Calculated properties

With scalar-relativistic r2SCAN, we obtain for the arsenic–rhenium neutral-atom pair in isolation (different orbitals for different spins, lowest state found) an excess of α over β electrons at an interatomic distance of 0.8 Å of 0.00, an excess of α over β electrons at an interatomic distance of 0.9 Å of 0.00, an excess of α over β electrons at an interatomic distance of 1 Å of 0.00, an excess of α over β electrons at an interatomic distance of 1.1 Å of 0.00, an excess of α over β electrons at an interatomic distance of 1.2 Å of 0.00 and an excess of α over β electrons at an interatomic distance of 1.3 Å of 2.
Calculations on an isolated pair of neutral S and Co atoms (lowest electronic state found, spin-unrestricted) with scalar-relativistic Hartree-Fock (remark: unlike r2SCAN's) yield an excess of α over β electrons at an interatomic distance of 0.35 Å of 3.
Calculations on the titanium–chromium neutral-atom pair in isolation (different orbitals for different spins, lowest state found) with scalar-relativistic r2SCAN (remark: spin-contaminated, so the true ground state's may differ) yield an excess of α over β electrons at an interatomic distance of 1.6 Å of 2 and an excess of α over β electrons at an interatomic distance of 1.8 Å of 2.
With scalar-relativistic LDA, we obtain for an isolated pair of neutral Sb and Au atoms (lowest electronic state found, spin-unrestricted) (remark: unlike r2SCAN's) an excess of α over β electrons at an interatomic distance of 0.4 Å of 0.00.
Calculations on the chromium–lanthanum neutral-atom pair in isolation (different orbitals for different spins, lowest state found) with scalar-relativistic MP2 (remark: unlike r2SCAN's) yield an excess of α over β electrons at an interatomic distance of 0.4 Å of 3 and an excess of α over β electrons at an interatomic distance of 1.8 Å of 1.
With scalar-relativistic r2SCAN, we obtain for the arsenic–bismuth neutral-atom pair in isolation (different orbitals for different spins, lowest state found) an excess of α over β electrons at an interatomic distance of 1.5 Å of 0.00, an excess of α over β electrons at an interatomic distance of 1.6 Å of 0.00, an excess of α over β electrons at an interatomic distance of 1.8 Å of 0.00, an excess of α over β electrons at an interatomic distance of 2 Å of 0.00 and an excess of α over β electrons at an interatomic distance of 2.2 Å of 0.00.
With scalar-relativistic r2SCAN, we obtain for the potassium–palladium neutral-atom pair in isolation (different orbitals for different spins, lowest state found) an excess of α over β electrons at an interatomic distance of 1.2 Å of 1, an excess of α over β electrons at an interatomic distance of 1.3 Å of 1, an excess of α over β electrons at an interatomic distance of 1.4 Å of 1, an excess of α over β electrons at an interatomic distance of 1.5 Å of 1, an excess of α over β electrons at an interatomic distance of 1.6 Å of 1 and an excess of α over β electrons at an interatomic distance of 1.8 Å of 1.
With scalar-relativistic r2SCAN, we obtain for the lithium–boron neutral-atom pair in isolation (different orbitals for different spins, lowest state found) an excess of α over β electrons at an interatomic distance of 1.2 Å of 2, an excess of α over β electrons at an interatomic distance of 1.3 Å of 2, an excess of α over β electrons at an interatomic distance of 1.4 Å of 2, an excess of α over β electrons at an interatomic distance of 1.5 Å of 2, an excess of α over β electrons at an interatomic distance of 1.6 Å of 2 and an excess of α over β electrons at an interatomic distance of 1.8 Å of 2.
Calculations on an isolated pair of neutral F and Cl atoms (lowest electronic state found, spin-unrestricted) with scalar-relativistic r2SCAN (remark: spin-contaminated, so the true ground state's may differ) yield an excess of α over β electrons at an interatomic distance of 0.4 Å of 0.00 and an excess of α over β electrons at an interatomic distance of 0.45 Å of 0.00.
With scalar-relativistic Hartree-Fock, we obtain for the vanadium–bromine neutral-atom pair in isolation (different orbitals for different spins, lowest state found) (remark: unlike r2SCAN's) an excess of α over β electrons at an interatomic distance of 0.35 Å of 2, an excess of α over β electrons at an interatomic distance of 0.9 Å of 4, an excess of α over β electrons at an interatomic distance of 1 Å of 6, an excess of α over β electrons at an interatomic distance of 1.3 Å of 2, an excess of α over β electrons at an interatomic distance of 1.4 Å of 2 and an excess of α over β electrons at an interatomic distance of 1.5 Å of 4.
Calculations on the manganese–bromine neutral-atom pair in isolation (different orbitals for different spins, lowest state found) with scalar-relativistic CCSD(T) (remark: unlike r2SCAN's) yield an excess of α over β electrons at an interatomic distance of 0.4 Å of 0.00.
With scalar-relativistic MP2, we obtain for an isolated pair of neutral Mg and Rb atoms (lowest electronic state found, spin-unrestricted) (remark: unlike r2SCAN's) an excess of α over β electrons at an interatomic distance of 0.7 Å of 1.
Calculations on the boron–argon neutral-atom pair in isolation (different orbitals for different spins, lowest state found) with scalar-relativistic CCSD(T) (remark: unlike r2SCAN's) yield an excess of α over β electrons at an interatomic distance of 0.7 Å of 1.
With scalar-relativistic ωB97M-V, we obtain for the niobium–molybdenum neutral-atom pair in isolation (different orbitals for different spins, lowest state found) (remark: unlike r2SCAN's) an excess of α over β electrons at an interatomic distance of 0.4 Å of 3.
With scalar-relativistic r2SCAN, we obtain for the magnesium–calcium neutral-atom pair in isolation (different orbitals for different spins, lowest state found) an excess of α over β electrons at an interatomic distance of 1.3 Å of 2, an excess of α over β electrons at an interatomic distance of 1.4 Å of 2, an excess of α over β electrons at an interatomic distance of 1.5 Å of 2, an excess of α over β electrons at an interatomic distance of 1.6 Å of 2, an excess of α over β electrons at an interatomic distance of 1.8 Å of 2 and an excess of α over β electrons at an interatomic distance of 2 Å of 2.
With scalar-relativistic r2SCAN, we obtain for an isolated pair of neutral Li and O atoms (lowest electronic state found, spin-unrestricted) an excess of α over β electrons at an interatomic distance of 0.6 Å of 1, an excess of α over β electrons at an interatomic distance of 0.7 Å of 1, an excess of α over β electrons at an interatomic distance of 0.8 Å of 1, an excess of α over β electrons at an interatomic distance of 0.9 Å of 1, an excess of α over β electrons at an interatomic distance of 1 Å of 1 and an excess of α over β electrons at an interatomic distance of 1.1 Å of 1.
Calculations on the helium–rhodium neutral-atom pair in isolation (different orbitals for different spins, lowest state found) with scalar-relativistic r2SCAN yield an excess of α over β electrons at an interatomic distance of 0.07 Å of 1, an excess of α over β electrons at an interatomic distance of 0.1 Å of 1, an excess of α over β electrons at an interatomic distance of 0.125 Å of 1, an excess of α over β electrons at an interatomic distance of 0.15 Å of 1, an excess of α over β electrons at an interatomic distance of 0.2 Å of 1 and an excess of α over β electrons at an interatomic distance of 0.25 Å of 1.
With scalar-relativistic r2SCAN, we obtain for the iron–selenium neutral-atom pair in isolation (different orbitals for different spins, lowest state found) an excess of α over β electrons at an interatomic distance of 1.2 Å of 4, an excess of α over β electrons at an interatomic distance of 1.3 Å of 4, an excess of α over β electrons at an interatomic distance of 1.4 Å of 4, an excess of α over β electrons at an interatomic distance of 1.5 Å of 4, an excess of α over β electrons at an interatomic distance of 1.6 Å of 4 and an excess of α over β electrons at an interatomic distance of 1.8 Å of 4.
With scalar-relativistic MP2, we obtain for the titanium–gallium neutral-atom pair in isolation (different orbitals for different spins, lowest state found) (remark: unlike r2SCAN's) an excess of α over β electrons at an interatomic distance of 0.35 Å of 1, an excess of α over β electrons at an interatomic distance of 0.45 Å of 1 and an excess of α over β electrons at an interatomic distance of 1.8 Å of 1.
With scalar-relativistic LDA, we obtain for the helium–nitrogen neutral-atom pair in isolation (different orbitals for different spins, lowest state found) (remark: unlike r2SCAN's) an excess of α over β electrons at an interatomic distance of 1.3 Å of 1.
Calculations on the niobium–osmium neutral-atom pair in isolation (different orbitals for different spins, lowest state found) with scalar-relativistic r2SCAN yield an excess of α over β electrons at an interatomic distance of 0.9 Å of 1, an excess of α over β electrons at an interatomic distance of 1 Å of 1, an excess of α over β electrons at an interatomic distance of 1.1 Å of 1, an excess of α over β electrons at an interatomic distance of 1.2 Å of 1, an excess of α over β electrons at an interatomic distance of 1.3 Å of 1 and an excess of α over β electrons at an interatomic distance of 1.4 Å of 1.
Calculations on an isolated pair of neutral Mn and Lu atoms (lowest electronic state found, spin-unrestricted) with scalar-relativistic r2SCAN yield an excess of α over β electrons at an interatomic distance of 0.7 Å of 0.00, an excess of α over β electrons at an interatomic distance of 0.8 Å of 0.00, an excess of α over β electrons at an interatomic distance of 0.9 Å of 0.00, an excess of α over β electrons at an interatomic distance of 1 Å of 0.00, an excess of α over β electrons at an interatomic distance of 1.1 Å of 0.00 and an excess of α over β electrons at an interatomic distance of 1.2 Å of 0.00.
Calculations on the iodine–bismuth neutral-atom pair in isolation (different orbitals for different spins, lowest state found) with scalar-relativistic Hartree-Fock (remark: unlike r2SCAN's) yield an excess of α over β electrons at an interatomic distance of 0.6 Å of 2, an excess of α over β electrons at an interatomic distance of 0.7 Å of 6 and an excess of α over β electrons at an interatomic distance of 0.8 Å of 6.
With scalar-relativistic r2SCAN, we obtain for the boron–chlorine neutral-atom pair in isolation (different orbitals for different spins, lowest state found) an excess of α over β electrons at an interatomic distance of 0.07 Å of 4, an excess of α over β electrons at an interatomic distance of 0.1 Å of 4, an excess of α over β electrons at an interatomic distance of 0.125 Å of 2, an excess of α over β electrons at an interatomic distance of 0.15 Å of 2, an excess of α over β electrons at an interatomic distance of 0.2 Å of 2 and an excess of α over β electrons at an interatomic distance of 0.25 Å of 2.